DFT results

CCSD(T)//ωB97X-D3(BJ) gives the gas-phase ion-pair formation e⁻ + HfCpCl → HfCp⁺ + Cl⁻ + e⁻ (remark: not checked against measurements; a ground state's spin is unsure) a thermodynamic threshold energy at 0 K of 7.96 eV.